La3Mg7Pt4 [C2/m, #12] by r²SCAN -> computed energy gap including spin-orbit interaction 0.00 eV